According to DFT (LDA), monoclinic HfO2 of space group P21/c doped with Gd (6.25% of cation sites) and Sc (6.25% of cation sites), compensated by vacancies on 3.12% of O sites (stress-free, one quasi-random Hf28Gd2Sc2O62 cell) (remark: not checked against measurements) has an average high-frequency dielectric constant ε∞ of 4.87.
At the optB88-vdW//rev-vdW-DF2 level, the reaction Co(Me-amd)2(g) + 2 SiH3CH3(g) → CoSi2(s) + 2 CH3NC(CH3)NCH2(g) + C2H4(g) + 5 H2(g) (Me-amd: N,N'-dimethylacetamidinate) (remark: this method missed its lab check, putting depositions too far uphill) shows an E_elec(products) − E_elec(reactants) of 2.05 eV, a Gibbs reaction energy at 200 °C, all gases at 1 bar each of -1.28 eV, a Gibbs reaction energy at 300 °C, all gases at 1 bar each of -1.84 eV and a Gibbs reaction energy at 400 °C, all gases at 1 bar each of -2.41 eV.